First-principles data

formula & space group & system & method & work function [eV] \\
\hline
Cu2Co2Te5Se(021) slab & Pmmn, No. 59 & - & r2SCAN meta-GGA & 5.21 \\
Sc3Sn4N2(0001) slab & P-3m1, No. 164 & - & r2SCAN+rVV10 & 3.92 \\
Ac3SiS2 & Pmma & (001) surface & r2SCAN meta-GGA & 1.81 \\
SrSc2Sn2Se(001) slab & Pmmn, No. 59 & - & r2SCAN+rVV10 & 1.92 \\
K2Sc12Ge3P2S10(001) slab & C2/m, No. 12 & - & r2SCAN meta-GGA & 0.97 \\
Ba2Ir5Ga2(10-17) slab & R-3m, No. 166 & - & r2SCAN meta-GGA & 3.21 \\
Sc2GeN(10-10) slab & P63/mmc, No. 194 & - & r2SCAN meta-GGA & 3.22 \\
Sc2MgN(01-18) slab & R-3m, No. 166 & - & r2SCAN meta-GGA & 3.19 \\